{"formula": "In2GeSiO7", "sg": "Cm", "case": "N substituting for O (site 3 of 5), 1 in 21", "xc": "HSE06@PBE", "computed gap between filled and empty levels [eV]": 2.438, "net spin moment of the cell [μB]": 1, "largest spin moment on one atom [μB]": 0.278}
{"formula": "VO2(R)", "case": "(100) facet, 9.1 Å thin film", "xc": "DFT (LDA)", "remark": "doubtful", "density of states within about 0.2 eV of the Fermi level [states/eV per atom]": 0.678}
{"formula": "PbZrBr6", "sg": "P312", "xc": "r²SCAN+D3(BJ)", "formation energy [eV per atom]": -1.61}
{"formula": "CuCrSe2 (11-20) surface", "sg": "R3m", "case": "3.7 Å thin film", "xc": "DFT-PBEsol", "surface energy [J/m²]": 0.47}
{"formula": "CoNiSi2", "sg": "Pmn2_1", "xc": "DFT-PBEsol", "formation energy [eV per atom]": -0.62}
{"formula": "beta-GaSe", "sg": "P6_3/mmc", "experimental value": "GaSe (phase not stated): formation enthalpy = -146.4 kJ/mol (298 K)", "xc": "PBE+rVV10L", "remark": "doubtful: it includes the strain energy of another functional's geometry", "formation energy [eV per atom]": -0.56}
{"formula": "InGaNAs", "sg": "R3m", "case": "(11-20) surface, 3.6 Å film", "xc": "DFT-PBEsol", "electron affinity [eV]": 3.95}
{"formula": "SnSi2Ge3", "sg": "Imm2", "xc": "SevenNet-0 (machine-learned potential)", "elastic Debye temperature [K]": 236.5}